Calculated properties

| formula | space group | case | theory | remark | result |
|---|---|---|---|---|---|
| amorphous In2O3 | - | O atom (neighbours In at 2.10 Å (which has 5 O), In at 2.20 Å (6 O), In at 2.24 Å (6 O), In at 2.27 Å (5 O)), defect-free, quenched sample 2, 1 eV broadening, energy scale calibrated to ZnO's measured peak | r2SCAN with half a core hole | such values missed their lab check; a learned potential made the glass | onset of the O K-edge absorption (where the cross-section reaches 0.25 Mb) 531.70 eV; centroid of the O K-edge absorption (over 528 to 548 eV) 537.91 eV; peak energy of the O K-edge absorption (1st of 2 peaks) 533.9 eV; peak energy of the O K-edge absorption (2nd of 2 peaks) 538.8 eV |
| I2* → 2 I* on Al/Ni-terminated NiAl(110) | - | - | r2SCAN+rVV10//rev-vdW-DF2 | the same calculation in rev-vdW-DF2 missed its lab check; no saddle, as the path falls straight to the products; a reactant or product has no intact minimum | energy of the proposed path's top relative to the gas-phase reactant -2.89 eV |
| a-SiO₂ (4.1 OH/nm²) | - | reaction CHO2* + H2 → HCOOH + H* at a full inhibitor layer of HCOOH (bound by HCOOH + OH* → CHO2* + H2O; 4.1 per nm²), in-plane cell area 1.45 nm², pressure of the gas 10 Pa | transition-state theory on r2SCAN+rVV10 | this method missed its lab check on layers' densities and losses; one patch of a glass that a learned potential made; the slab has a lower form | log10 of the rate constant of desorption of the gaseous product in s⁻¹ (250 °C) 11.9; log10 of the reaction probability per collision (250 °C) -13.8 |
| the reaction CHCHC* → CCHC* + H* on Co(0001) | - | - | optB88-vdW//rev-vdW-DF2 | the same calculation in rev-vdW-DF2 missed its lab check | activation barrier from the adsorbed reactant 0.68 eV |
| one Y adatom on free-standing monolayer 1H-MoS₂ with a 21.8° pentagon-heptagon tilt boundary containing Mo-Mo bonds | - | - | RPBE on r2SCAN+rVV10 geometries | not checked against measurements | barrier to pass through the sheet from where it lands 4.32 eV |
| amorphous oxide with a metal composition of In:Ga:Zn = 5:1:3 | - | In atom (neighbours O at 2.11, 2.18, 2.19, 2.19, 2.28 and 2.52 Å; nearest metal Zn at 3.03 Å; 4.16 Å from the defect) at interstitial H (charge 0; as H on metal; nearest metals Zn at 1.7 Å, In at 2.2 Å, Zn at 2.6 Å, Ga at 3.0 Å and Ga at 3.2 Å) | DFT (r2SCAN) | a learned potential made the glass; the structure isn't a minimum in HSE06; this method's Ga and In couplings were 30 to 70% too small in two measured radicals; the isotropic part lacks core polarization; this form is never the stable one in HSE06 | isotropic ¹¹⁵In hyperfine coupling -30.7 MHz; principal ¹¹⁵In hyperfine value (smallest in size) -27.2 MHz; principal ¹¹⁵In hyperfine value (middle in size) -32.2 MHz; principal ¹¹⁵In hyperfine value (largest in size) -32.6 MHz |
| gas-phase reaction e + TaCl₂ → TaCl + Cl⁺ + 2e | - | - | B2GP-PLYP-D3(BJ)//ωB97X-D3(BJ) | not checked against measurements; includes a large, rough spin-orbit shift; a ground state's spin is unsure; spin-contaminated | thermochemical threshold energy at 0 K 18.04 eV |
| aq. reaction forming SiCl(OH)₃ plus SiH₃(NHSiH₃) from HCl plus Si(OH)₃(N(SiH₃)₂) | - | 1 molar in pure water, molecules treated as undissociated, explicit solvent omitted | DLPNO-CCSD(T)/CBS//B3LYP-D4 plus ωB97M-V/SMD solvation | checked against only a few measurements | Gibbs energy of reaction at 25 °C -29.1 kJ/mol |
| dissociative electron attachment to gas-phase CrO₂Cl(NH₂) forming NH₂⁻ and CrO₂Cl | - | - | r2SCAN-D4//ωB97X-D3(BJ) | not checked against measurements; the double hybrid and the other functionals disagree | thermochemical threshold energy at 0 K 2.63 eV |
| S vacancy near the interface of amorphous SiO₂ on monolayer MoS₂ | - | depth 1.5 Å in the MoS₂ monolayer from interface 2, 3 Mo neighbours | r2SCAN+rVV10 | one site in one model; a nearby site is lower; the defect moves or rebonds away from this site; not converged with the cell's size; a broken-symmetry spin state; the same calculation in HSE06 missed its lab check | transition level above valence band of monolayer MoS2 (0/-1) 1.47 eV |
| gas-phase reaction MoO2Cl2 → MoOCl2 + O | - | - | a collision-limit estimate on r2SCAN-D4//PBE0-D3(BJ) with Lindemann falloff | not checked against measurements | log10 of an upper bound on the rate constant in s⁻¹ (300 °C, in 100 Pa of N2) -39.2 |
| baddeleyite-type HfO₂ | - | (V_O–In_Hf) defect complex, charge +2, spin 1/2, on the O site with 3 Hf at a mean 2.08 Å, about C1 symmetry, nucleus: Hf with 7 O at 2.06 to 2.24 Å, 3.38 Å from the atom with the most spin | r2SCAN on HSE06 geometries | - | net spin on the atom (in its Voronoi cell) -0.003 electrons |
| diamond cubic Si | Fd-3m | interstitial Mg, in its lowest form at each charge | hybrid DFT (HSE06) | - | relaxation volume (charge +1, Fermi level at the valence band top) 12.2 Å³; relaxation volume (charge +1, Fermi level at the conduction band bottom) 9.4 Å³; slope of the formation energy with tensile biaxial strain in the (001) plane (charge +1, Fermi level at the valence band top) -94 meV/%; slope of the formation energy with tensile strain under uniaxial stress along [110] (charge +1, Fermi level at the valence band top) -44 meV/% |
| the aqueous oxidation of the Ge-Si bond of Ge(OSiH3)2(SiH3)-SiH3 (a cluster model of SiGe under its native oxide) by HO2⁻ | - | 3 further explicit waters, etchant at 1 mol/L, an alternative to the lowest path found, multistep oxidation | ωB97M-V/C-PCM//B3LYP-D4 | this method missed its lab check; rough, as a constrained structure stands in for a saddle; ωB97M-V's barriers for Ge and SiGe are far above those from measured etch rates | Gibbs energy barrier at 25 °C (largest rise from the reactants or any minimum reached first) 35.3 kJ/mol |
| electron-impact fragmentation of PH₂(NH₂) gas into the cation PH(NH₂)⁺ and the atomic anion H⁻ | - | - | CCSD(T)//ωB97X-D3(BJ) | not checked against measurements | thermochemical threshold energy at 0 K 9.80 eV |
| clean (110) surface of tungsten | - | SiH3(NSi2H6) adsorbed, in-plane cell area 1.13 nm², pressure of the gas 10 Pa | transition-state theory on optB88-vdW//r2SCAN+rVV10 | not checked against measurements | log10 of the equilibrium fractional coverage by the intact molecule, ignoring reactions (250 °C) 0.0 |